Simulation summary

Compound	Symmetry	Method	Remark	Electronic thermal conductivity by Wiedemann Franz at 300 K [W/(m K)]	Bulk over shear modulus	Longitudinal sound speed [km/s]	Transverse sound speed [km/s]	Mean sound speed [km/s]	Debye temperature [K]	Minimum lattice thermal conductivity [W/(m K)]
HfZrMoAu	P4mm	r2SCAN	metallic, and in good metals electrons carry most of the heat	28	3.35	4.18	1.93	2.17	243	0.63
NdTl	Pm-3m	r2SCAN	metallic, and in good metals electrons carry most of the heat	20	3.09	2.90	1.38	1.55	150	0.33